Computed values

At the HSE06 level, Cl at an interstitial site (Cl$_{\mathrm{i}}$) in ferroelectric LiTaO$_3$ (#161) (chemical potentials referenced to the elemental phases) (remark: a lower state may be missing; the guest may have taken a host atom's site; an unsure finite-size correction; not checked against measurements) shows a formation energy in the +5 charge state with the Fermi level at the valence band maximum of -4.82 eV. At the r²SCAN with HSE06 band edges level, N at an interstitial site (N$_{\mathrm{i}}$) in InAl$_3$As$_4$ (#215) (chemically ordered alloy, growth conditions giving the lowest formation energy, Δμ(N) = -2.01 eV with respect to elemental N) (remark: a lower state may be missing; not checked against measurements) shows a formation energy in the +1 charge state with the Fermi level at the valence band maximum of 3.86 eV, a formation energy in the 0 charge state with the Fermi level at the valence band maximum of 4.01 eV, a formation energy in the -1 charge state with the Fermi level at the valence band maximum of 5.00 eV, a formation energy in the -2 charge state with the Fermi level at the valence band maximum of 7.12 eV, a formation energy in the -3 charge state with the Fermi level at the valence band maximum of 8.53 eV and a formation energy with the Fermi level at midgap of 3.92 eV. At the r²SCAN with HSE06 band edges level, a Ba substitutional on B (Ba$_{\mathrm{B}}$) in Al$_7$BN$_8$ (#8) (ordered phase of the alloy, optimal growth conditions for incorporation, chemical potentials of -1.12 eV (Ba) and -1.72 eV (B) relative to their elemental references) (remark: the host itself is unstable; the chemical potentials are unsure; not converged with the cell's size; not checked against measurements) shows a formation energy in the -1 charge state with the Fermi level at the valence band maximum of 3.90 eV and a formation energy with the Fermi level at midgap of 1.36 eV. According to r²SCAN with HSE06 band edges + a hydrogenic model with r²SCAN's band mass, Be on Al's site in GaAl3P4 (P-43m) (an ordered alloy, in the growth that favours it most, with chemical potentials relative to the elements of -0.23 eV for Be and -1.01 eV for Al) (remark: not checked against measurements) has a formation energy in the 0 charge state with the Fermi level at the valence band maximum of 1.34 eV. According to HSE06, Cr at an interstitial site (Cr$_{\mathrm{i}}$) in HfZrO$_4$ (#4) (chemically ordered alloy, elemental reservoirs (Δμ$_i$ = 0 for all species)) (remark: a lower state may be missing; a hybrid suits this metal reservoir poorly; not checked against measurements) has a formation energy in the -1 charge state with the Fermi level at the valence band maximum of 9.55 eV and a formation energy in the -2 charge state with the Fermi level at the valence band maximum of 14.65 eV. At the r²SCAN with HSE06 band edges level, interstitial Si in MgAl2O4 spinel (Fd-3m) (in the growth that favours it most, with chemical potentials relative to the elements of 0 eV for Si) (remark: a lower state may be missing; an unsure finite-size correction; not checked against measurements) shows a formation energy in the +3 charge state with the Fermi level at the valence band maximum of -5.12 eV. According to r²SCAN with HSE06 band edges, Mo at an interstitial site (Mo$_{\mathrm{i}}$) in rhombohedral BaTiO$_3$ (#160) (under the most favourable growth conditions for the dopant, Δμ_Mo = 0 eV relative to the elemental phase) (remark: a lower state may be missing; not checked against measurements) has a formation energy in the +2 charge state with the Fermi level at the valence band maximum of 0.36 eV, a formation energy in the +1 charge state with the Fermi level at the valence band maximum of 3.34 eV and a formation energy in the 0 charge state with the Fermi level at the valence band maximum of 7.07 eV. At the r²SCAN+rVV10 with HSE06 band edges level, a Sn substitutional on Se (Sn$_{\mathrm{Se}}$) in α-GeSe (under the most favourable growth conditions for the dopant, Δμ_Sn = -0.51 eV and Δμ_Se = -0.45 eV relative to the elemental phases) (remark: not checked against measurements) shows a formation energy in the +4 charge state with the Fermi level at the valence band maximum of 1.51 eV, a formation energy in the +3 charge state with the Fermi level at the valence band maximum of 1.65 eV, a formation energy in the +2 charge state with the Fermi level at the valence band maximum of 1.73 eV and a formation energy in the +1 charge state with the Fermi level at the valence band maximum of 2.04 eV. At the r²SCAN with HSE06 band edges level, Cr at an interstitial site (Cr$_{\mathrm{i}}$) in wurtzite BeO (under the most favourable growth conditions for the dopant, Δμ_Cr = 0 eV relative to the elemental phase) (remark: a lower state may be missing; an unsure finite-size correction; not checked against measurements) shows a formation energy in the +4 charge state with the Fermi level at the valence band maximum of -4.33 eV, a formation energy in the +3 charge state with the Fermi level at the valence band maximum of -4.08 eV, a formation energy in the +2 charge state with the Fermi level at the valence band maximum of -0.03 eV, a formation energy in the -3 charge state with the Fermi level at the valence band maximum of 36.31 eV, a formation energy in the -4 charge state with the Fermi level at the valence band maximum of 45.56 eV and a formation energy with the Fermi level at midgap of 9.54 eV. According to r²SCAN with HSE06 band edges + a polaron self-interaction correction, a Sr substitutional on Sc (Sr$_{\mathrm{Sc}}$) in ScAl$_7$N$_8$ (#8) (ordered phase of the alloy, optimal growth conditions for incorporation, chemical potentials of -0.75 eV (Sr) and -3.33 eV (Sc) relative to their elemental references) (remark: the host itself is unstable; the chemical potentials are unsure; not converged with the cell's size; not checked against measurements) has a formation energy in the 0 charge state with the Fermi level at the valence band maximum of 3.41 eV. According to r²SCAN with HSE06 band edges, a Zr substitutional on La (Zr$_{\mathrm{La}}$) in cubic La$_2$O$_3$ (at the 8a Wyckoff position, CN = 6 (O), d$_{avg}$ = 2.45 Å, growth conditions most favourable for incorporation, Δμ(Zr) = -0.1 eV, Δμ(La) = -0.47 eV, zero = pure element) (remark: a lower state may be missing; not checked against measurements) has a formation energy in the +1 charge state with the Fermi level at the valence band maximum of -3.50 eV and a formation energy with the Fermi level at midgap of -1.04 eV. At the r²SCAN+rVV10 with HSE06 band edges level, Li on In's site in zinc-blende InSb (F-43m) (in the growth that favours it most, with chemical potentials relative to the elements of -0.98 eV for Li and -0.41 eV for In) (remark: an unsure finite-size correction; not checked against measurements) shows a formation energy in the -2 charge state with the Fermi level at the valence band maximum of 1.80 eV and a formation energy with the Fermi level at midgap of 1.44 eV. According to r²SCAN with HSE06 band edges + a hydrogenic model with r²SCAN's band mass, a Si substitutional on In (Si$_{\mathrm{In}}$) in InAl$_3$P$_4$ (#215) (ordered phase of the alloy, optimal growth conditions for incorporation, chemical potentials of 0 eV (Si) and -0.39 eV (In) relative to their elemental references) (remark: not checked against measurements) has a formation energy in the 0 charge state with the Fermi level at the valence band maximum of 1.06 eV. According to r²SCAN+rVV10 with HSE06 band edges, a Pd substitutional on Mo (Pd$_{\mathrm{Mo}}$) in hexagonal MoTe$_2$ (under the most favourable growth conditions for the dopant, Δμ_Pd = -0.45 eV and Δμ_Mo = -0.32 eV relative to the elemental phases) (remark: not converged with the cell's size; not checked against measurements) has a formation energy in the +2 charge state with the Fermi level at the valence band maximum of 1.29 eV. According to HSE06, a vanadium substitutional on Sb in stibnite Sb$_2$S$_3$ (4c Wyckoff site, 5 S neighbors at an average of 2.70 Å, chemical potentials referenced to the elemental phases (Δμ$_i$ = 0)) (remark: a hybrid suits this metal reservoir poorly; not checked against measurements) has a formation energy in the -3 charge state with the Fermi level at the valence band maximum of 1.85 eV. At the r²SCAN with HSE06 band edges level, a vanadium substitutional on Ge in rutile GeO$_2$ (#136) (under the most favourable growth conditions for the dopant, Δμ_V = -3.96 eV and Δμ_Ge = -1.5 eV relative to the elemental phases) (remark: not checked against measurements) shows a formation energy in the +1 charge state with the Fermi level at the valence band maximum of -1.31 eV, a formation energy in the 0 charge state with the Fermi level at the valence band maximum of 0.03 eV, a formation energy in the -1 charge state with the Fermi level at the valence band maximum of 3.20 eV and a formation energy with the Fermi level at midgap of 0.03 eV.